Formula & Space group & Theory & Theoretical band gap [eV] \\
\hline
MnGeF$_8$ & C2/m, No. 12 & hybrid DFT (HSE06) & 3.80 \\